formula  space group  system  method  remark  relative energy taking the P3m1 atomic ordering with 0% unlike-species pairs as zero [meV atom⁻¹]
trigonal Nb₂SSeTe₂  P3m1, #156  ordered P3m1 structure with 20% unlike-atom pairs  optPBE-vdW  doubtful: it includes the strain energy of another functional's geometry  -1.031